Calculated properties

## gas-phase dissociation AsHPh⁺ → AsPh⁺ + H
ωB97M-V//ωB97X-D3(BJ) results
remark: not checked against measurements
fragmentation energy at 0 K: 3.00 eV

## aminated monoclinic HfO2(001), with 3.8 bridging NH2 and 3.8 bridging OH per nm², C atom (bonded to 2 H, C and S) of intact adsorbed EtSH, coverage 0.95 per nm²
r2SCAN ΔSCF on r2SCAN+rVV10 geometries results
remark: not checked against measurements; the surface is metastable, as it has a lower form
core-level C 1s binding-energy shift (relative to C bonded to 2 H, C and S in gaseous EtSH): -0.87 eV
initial-state part of the C 1s shift (relative to C bonded to 2 H, C and S in gaseous EtSH): 0.46 eV
final-state (screening) part of the C 1s shift (relative to C bonded to 2 H, C and S in gaseous EtSH): -1.33 eV